DFT results

r2SCAN with HSE06 band edges run on ordered PbZr0.5Ti0.5O3 [R3m], substitutional Ru impurity at the Ti site (Ru_Ti) (remark: such peaks were too low in GaN) finished: luminescence band maximum for radiative capture of an electron by the defect with charge +1 = 1.41 eV
r2SCAN with HSE06 band edges run on monoclinic O2Zr, Fe at an interstitial site (Fe_i) (remark: a lower state may be missing; such peaks were too low in GaN) finished: luminescence band maximum for radiative capture of an electron by the defect with charge +3 = 2.21 eV
r2SCAN with HSE06 band edges run on MgAl2O4 spinel [Fd-3m], Ge on Al's site (remark: such peaks were too low in GaN; this method missed its lab check on levels) finished: PL peak position for radiative hole capture by the -1 charge state = 3.56 eV
r2SCAN+rVV10 with HSE06 band edges run on cristobalite-like GeSe2 [I-42d], substitutional Sn impurity at the Ge site (Sn_Ge) (remark: such peaks were too low in GaN) finished: PL peak position for radiative hole capture by the -2 charge state = 1.25 eV
r2SCAN with HSE06 band edges run on sellaite (F2Mg), substitutional P impurity at the Mg site (P_Mg) (remark: such peaks were too low in GaN) finished: PL peak position for radiative hole capture by the 0 charge state = 3.26 eV
r2SCAN with HSE06 band edges run on Si2CN4 [Aea2], S on N's site, on the 8b site with 1 C neighbours at a mean 1.21 Å (remark: such peaks were too low in GaN; this method missed its lab check on levels) finished: luminescence band maximum for radiative capture of an electron by the defect with charge +1 = 1.73 eV
r2SCAN with HSE06 band edges run on rhombohedral LiNbO3 [R3c], substitutional Ru impurity at the Nb site (Ru_Nb) (remark: such peaks were too low in GaN) finished: PL peak position for radiative hole capture by the -1 charge state = 2.42 eV
r2SCAN with HSE06 band edges run on ZnInGaO4 [R3m], As on O's site, on the 3a site with 1 Ga + 3 Zn neighbours at a mean 1.98 Å (remark: such peaks were too low in GaN; this method missed its lab check on levels) finished: PL peak position for radiative hole capture by the -1 charge state = 1.99 eV
r2SCAN with HSE06 band edges + a polaron self-interaction correction run on cubic O3Y2 [Ia-3], substitutional Li impurity at the Y site (Li_Y), on the 8a site with 6 O neighbours at a mean 2.28 Å (remark: such peaks were too low in GaN) finished: luminescence band maximum for radiative capture of an electron by the defect with charge -1 = 2.84 eV
r2SCAN with HSE06 band edges run on zinc-blende AsGa [F-43m], Ta at an interstitial site (Ta_i) (remark: a lower state may be missing; such peaks were too low in GaN) finished: PL peak position for radiative hole capture by the +1 charge state = 0.59 eV
r2SCAN with HSE06 band edges run on 4H-CSi, substitutional Hf impurity at the C site (Hf_C), on the 2b site with 4 Si neighbours at a mean 1.88 Å (remark: such peaks were too low in GaN) finished: PL peak position for radiative hole capture by the +1 charge state = 1.70 eV
r2SCAN with HSE06 band edges run on zircon-type O4SiZr, substitutional P impurity at the Zr site (P_Zr) (remark: such peaks were too low in GaN; this method missed its lab check on levels) finished: luminescence band maximum for radiative capture of an electron by the defect with charge +1 = 1.38 eV
r2SCAN+rVV10 with HSE06 band edges run on monoclinic As2Se3 [P2_1/c], Ta at an interstitial site (Ta_i) (remark: a lower state may be missing; such peaks were too low in GaN) finished: PL peak position for radiative hole capture by the -1 charge state = 0.82 eV
r2SCAN with HSE06 band edges run on B-Nb2O5 [C2/c], P on Nb's site (remark: such peaks were too low in GaN) finished: PL peak position for radiative hole capture by the -2 charge state = 2.78 eV
r2SCAN with HSE06 band edges run on Si2ON2 [Cmc21], interstitial P (remark: a lower state may be missing; such peaks were too low in GaN) finished: PL peak position for radiative hole capture by the -1 charge state = 2.41 eV
r2SCAN+rVV10 with HSE06 band edges run on ordered In0.75Al0.25As [P-43m], substitutional Ni impurity at the In site (Ni_In), an ordered alloy (remark: such peaks were too low in GaN; this method missed its lab check on levels) finished: luminescence band maximum for radiative capture of an electron by the defect with charge 0 = 0.38 eV